{"formula": "rhombohedral Sc-Pd-Cu-Ga compound Sc4Pd2CuGa(10-11)", "sg": "R-3m", "case": "Sc-terminated, with Cu beneath", "xc": "r2SCAN", "work function [eV]": 3.32}
{"formula": "orthorhombic gold vanadium sulfide AuV2S4(010)", "sg": "Imm2", "case": "terminated by 2 S, with 2 V beneath and, on the other side, Au-terminated, with 2 S beneath", "xc": "r2SCAN", "mean surface energy [J/m²]": 0.80, "mean tensile surface stress averaged over directions [N/m]": 1.1}
{"formula": "Ba2Ca2BiSbS", "sg": "I4mm", "case": "(112) surface, ending in half a plane of S over Sb, from the bulk band edges", "xc": "HSE06", "electron affinity [eV]": 3.22}
{"formula": "monoclinic potassium protactinium tin sulfide K3PaSn2S6", "sg": "C2/m", "case": "substitutional In impurity at the Sn site, in the growth that favours it most", "xc": "r2SCAN+rVV10 with HSE06 band edges", "formation energy with Fermi level at valence band top (charge +1) [eV]": -0.22, "formation energy with Fermi level at valence band top (charge 0) [eV]": 0.77, "formation energy with Fermi level at valence band top (charge -1) [eV]": 1.79}
{"formula": "Y0.25Fe0.75Pd3", "sg": "Pm-3m", "case": "random substitutional alloy", "xc": "r2SCAN", "mean sizes of spin moments in atomic spheres (Fe) [μB]": 3.59, "mean sizes of spin moments in atomic spheres (Pd) [μB]": 0.26}
{"formula": "tetragonal barium aluminum telluride BaAl2Te4", "sg": "P4/nbm", "case": "native Ba interstitial, in the growth that favours it most", "xc": "r2SCAN+rVV10 with HSE06 band edges", "remark": "further charges may be stable", "formation energy with Fermi level at valence band top (charge +2) [eV]": -1.73}
{"formula": "2H-MoS2", "sg": "P63/mmc", "case": "interstitial Ag, in the growth that favours it most", "xc": "r2SCAN+rVV10 with HSE06 band edges", "formation energy with Fermi level at valence band top (charge +1) [eV]": 1.09, "formation energy with Fermi level at valence band top (charge 0) [eV]": 2.47}
{"formula": "orthorhombic bismuth orthotantalate(010)", "sg": "Pnc2", "case": "O-terminated, with O and BiTa beneath", "xc": "r2SCAN", "surface energy [J/m²]": 0.59}
{"formula": "LiNbO2", "sg": "P63/mmc", "case": "(10-10) surface, ending in Nb (out of NbO2) over 2 O (out of NbO2) and 2 Li, from the bulk band edges", "xc": "HSE06", "ionization potential [eV]": 3.76}
{"formula": "orthorhombic Cd2GeP4(100)", "sg": "Pnma", "case": "Cd2GeP2-terminated, with 2 P beneath, from the bulk band edges", "xc": "HSE06", "electron affinity [eV]": 3.99}
{"formula": "C40 tantalum digermanide(11-21)", "case": "TaGe2-terminated, with TaGe2 and TaGe2 beneath", "xc": "r2SCAN", "tensile surface stress averaged over directions [N/m]": 1.6}
{"formula": "zinc blende gallium monoarsenide", "case": "substitutional Mg impurity at the Ga site complexed with a substitutional C impurity at the As site", "xc": "HSE06", "binding energy (positive if they attract) (Fermi level at the valence band's top) [eV]": -0.14, "binding energy (positive if they attract) (Fermi level at mid-gap) [eV]": -0.14, "binding energy (positive if they attract) (Fermi level at the conduction band's bottom) [eV]": -0.14, "binding energy (positive if they attract) (between neutral defects) [eV]": -0.14}
{"formula": "orthorhombic nickel palladium telluride NiPdTe2", "sg": "Immm", "xc": "r2SCAN+rVV10", "volume [Å³ per atom]": 22.7}
{"formula": "AgInSeS", "sg": "I-42d", "case": "random alloy", "xc": "r2SCAN+rVV10", "mixing energy [meV/atom]": 2.5, "interaction parameter [eV per shared site]": 0.020, "density [g/cm³]": 5.37, "volume above Vegard's law [%]": -0.3}
{"formula": "monoclinic lanthanum copper magnesium selenide LaCuMgSe3(001)", "sg": "P2_1/m", "case": "Se-terminated, with MgSe beneath", "xc": "r2SCAN", "surface energy [J/m²]": 0.39}
{"formula": "monoclinic barium palladium selenide BaPd2Se4(201)", "sg": "P2_1/m", "case": "terminated by 3 Se, with BaPdSe beneath, from the bulk band edges", "xc": "HSE06", "electron affinity [eV]": 4.47}